First-principles data

tetragonal P42/nmc HfO2 with Ce substituting 6.25% of the cations, zero pressure, one Hf30Ce2O64 SQS
functional: HSE06 hybrid DFT
remark: not checked against measurements
orientationally averaged ε∞: 4.54

amorphous InGaZnO4 of low density (5.24 g/cm³), O atom (bonded to 2 In and 1 Ga; 2.65 Å from the defect) at an O vacancy holding one H (charge -1; as H on metal; the missing O was bonded to 1 In and 2 Zn; nearest metals Zn at 1.9 Å, In at 2.4 Å, Zn at 2.8 Å, Ga at 3.2 Å and Ga at 3.4 Å)
functional: r2SCAN meta-GGA
remark: such values missed their lab check; a learned potential made the glass; metals trap two of the electrons, and in HSE06 such forms are almost never as stable as charge +1
¹⁷O quadrupole coupling C_Q (eQV_zz/h): 2.99 MHz
η (EFG): 0.65

interstitial O in non-crystalline In-Zn oxide of metal ratio In:Zn = 1:3, at a site where it rests at charge 0 as a peroxide ion, with O bonded to Zn at 2.08 Å, In at 2.27 Å, and O bonded to Zn at 2.02 Å, Zn at 2.02 Å, Zn at 2.05 Å, Fermi level at the conduction band minimum, against ½O2
functional: HSE06 (relaxed in HSE06)
remark: a learned potential made the glass; not checked against measurements, and a related check on crystals missed; one site in one model
E^f (q = 0): 1.00 eV

wurtzite-structure Al0.67Sc0.33N with 8.33% of its cation sites occupied by Y, (0001) thin film under -2% biaxial strain, one quasirandom Al28Sc16Y4N48 supercell
functional: DFT-LDA
remark: not checked against measurements
longitudinal wave velocity along the c axis at constant electric displacement: 8.40 km s⁻¹

Mo–ring bond cleavage in Mo(cyclo[CCHCHCHCHCH])(C6H6)* on Mo(110) to give adsorbed Mo(C6H6) and adsorbed cyclo[CCHCHCHCHCH]
functional: rev-vdW-DF2
remark: the barrier may be too low, as DFT didn't follow the whole path; the barrier may be far too high, as the path may not begin at the reactant's lowest pose
d(Mo–C) at the transition state for the bond being cleaved: 3.45 angstrom
transition-state imaginary-mode wavenumber with immobile slab atoms, sign dropped: 59 cm^-1
Q_ads^TS (Bader, net): -1.02 e
ΔE_ZPE‡ for the forward reaction: 0.12 eV

sodium–gallium neutral-atom pair in isolation, lowest-lying state found, measured from the free-atom dissociation limit
functional: scalar-relativistic ωB97M-V
remark: not checked against measurements
interatomic potential at 1 Å: 55.11 eV
interatomic potential at 1.1 Å: 35.18 eV
interatomic potential at 1.2 Å: 23.28 eV
interatomic potential at 1.3 Å: 15.92 eV
interatomic potential at 1.4 Å: 11.18 eV
interatomic potential at 1.5 Å: 8.000 eV

RhO2(ads) → RhO(ads) + O(ads) on the Rh(211) surface
functional: optB88-vdW//rev-vdW-DF2
remark: this method puts whole depositions too far uphill
reaction energy with each species adsorbed separately: -0.25 eV

amorphous HfO2 with 6.7 OH per nm², tetrakis(dimethylamido)hafnium adsorbed on a full inhibitor layer of 3-hexyne (bound by hexyne + H* → C6H11*; 2.5 per nm²), less one molecule per cell,, 1.19 nm² cell, gas at 10 Pa
functional: transition-state theory on optB88-vdW//r2SCAN+rVV10
remark: not checked against measurements; one patch of a glass that a learned potential made; with estimated vibrations
log₁₀ of the equilibrium fractional surface coverage of the undissociated molecule at 250 °C, reactions excluded: -3.5

N2 adsorbed on Al/Rh-terminated RhAl(110)
functional: optB88-vdW//rev-vdW-DF2
remark: the same calculation in rev-vdW-DF2 missed its lab check on binding energies
ΔG_ads (harmonic approximation, 200 °C, 10 Pa): 0.57 eV
ΔG_ads (harmonic approximation, 300 °C, 10 Pa): 0.79 eV
ΔG_ads (harmonic approximation, 400 °C, 10 Pa): 1.00 eV

otherwise clean Si(001)-(2×1) surface, reaction CH2* → CH* + H* (decomposition of an adsorbed fragment; the group's H moves to a surface Si atom that is two bonds from its site) bridging the two atoms of one dimer (Si and Si), periodic surface cell, 2.36 nm²
functional: r2SCAN+rVV10
remark: not checked against measurements
reaction energy, E(products) − E(reactants): 0.60 eV

electron-impact ion-pair formation from gas-phase GaH2(NiPr2) giving GaH(NiPr2)⁺ and H⁻
functional: r2SCAN-D4//ωB97X-D3(BJ)
remark: not checked against measurements
Eth (thermochemical, 0 K): 8.57 eV

gas-phase dissociative electron attachment e⁻ + ZrCl3(NHtBu) → ZrCl2(NHtBu) + Cl⁻
functional: B2GP-PLYP-D3(BJ)//ωB97X-D3(BJ)
remark: not checked against measurements
Eth (thermochemical, 0 K): 1.57 eV

TaN in P-6m2, Si on N's site
functional: r2SCAN meta-GGA
partial charge on silicon from Bader analysis: -0.67 e
local magnetic moment on Si: 0.0 μB
defect relaxation volume: 12.3 Å3
minimum Si-Ta distance: 2.34 angstrom
minimum Si-N distance: 2.94 angstrom

polar orthorhombic (Pca21) ZrO2 with Si on 3.12% of the cation sites and uncompensated vacancies on 1.56% of the O sites, stress-free, one quasi-random Zr31SiO63 cell
functional: DFT-LDA
remark: not checked against measurements
calculated E_gap (counting any defect levels): 0.91 eV

2H-molybdenum diselenide in P63/mmc, germanium dopant on a molybdenum site
functional: DD-RSH-CAM
(0/-1) acceptor level above the valence band: 0.43 eV
(0/-1) acceptor level below the conduction band: 0.95 eV
(-1/-2) double acceptor level above the valence band: 0.95 eV
(-1/-2) double acceptor level below the conduction band: 0.44 eV

NNi2W3 in P4132, r2SCAN-optimized geometry
functional: r2SCAN + spin-orbit coupling + Boltzmann transport with a constant mean free path
remark: the same calculation in r2SCAN missed its lab check
295 K Hall concentration (unsigned, from the mean Hall coefficient): 3.10 ×10²² cm⁻³
Hall mobility at 295 K divided by the mean free path in nm: 0.469 cm²/Vs